First-principles data

Compound	Symmetry	System	Functional	Result
monoclinic HfO2	P21/c	S on O's site, charge -1, spin 1/2, on the O site with 3 Hf at a mean 2.08 Å, about C1 symmetry, nucleus: O with 4 Hf at 2.13 to 2.27 Å, 2.14 Å from the atom with the most spin	hybrid DFT (HSE06)	¹⁷O isotropic hyperfine coupling constant 0.60 MHz; b(¹⁷O) in A∥ = a + 2b -6.16 MHz; e²qQ/h for ¹⁷O -0.35 MHz; nuclear quadrupole coupling asymmetry η 0.55; integrated spin magnetization in the atom's Voronoi volume 0.075 electrons; p contribution to the site's PAW-sphere spin magnetisation 0.014 electrons
α-quartz silicon(IV) oxide	-	aluminum–carbon defect pair (Al(Si)–C(Si)), charge +1, spin 1, about C1 symmetry, nucleus: O with 1 Si at 1.68 Å and 1 Al at 1.81 Å, 4.07 Å from the atom with the most spin	PBEsol on HSE06 geometries	¹⁷O isotropic hyperfine coupling constant -8.04 MHz; b(¹⁷O) in A∥ = a + 2b -33.0 MHz; e²qQ/h for ¹⁷O -5.54 MHz; integrated spin magnetization in the atom's Voronoi volume 0.440 electrons